Simulation summary

We ran MS-PBEl on Ca3Tl4Al2 (C2/m, #12) and found that its density of electronic states g(E) within roughly 0.2 eV on either side of the Fermi level is 0.409 states/eV per atom. When FeV2S6 (C2/m, #12) (under uniaxial strain of -1% in the [010] direction) is calculated with optPBE-vdW, the density of electronic states g(E) within roughly 0.2 eV on either side of the Fermi level is 0.386 states/eV per atom. When IrPd3Ni (Cm, #8) is calculated with DFT-r2SCAN, the density of electronic states g(E) within roughly 0.2 eV on either side of the Fermi level is 1.227 states/eV per atom, the spin polarisation of the electronic states near the Fermi level is -7.60 % and the largest local spin magnetic moment μ_spin is 0.931 μB. We ran DFT-HSE06 on epsilon-Ag3Sn (Pmmn, #59) and found that its density of electronic states g(E) within roughly 0.2 eV on either side of the Fermi level is 0.204 states/eV per atom.